{"formula": "Ir(CH3NC(CH3)NCH2)(CO)2 adsorbed on Ir(111) precovered with 23.6 B per nm²", "case": "supercell area of 1.61 nm²", "xc": "rev-vdW-DF2", "remark": "the surface itself rearranges; the search may have missed a lower arrangement of the layer", "shortest bond from adsorbate Ir to surface B [Å]": 2.20, "shortest bond from adsorbate C to surface B [Å]": 1.59, "shortest bond from adsorbate N to surface B [Å]": 1.50, "longest C-N bond length within the adsorbate [Å]": 1.53, "longest Ir-C bond length within the adsorbate [Å]": 2.16, "C-C bond length within the adsorbate [Å]": 1.50}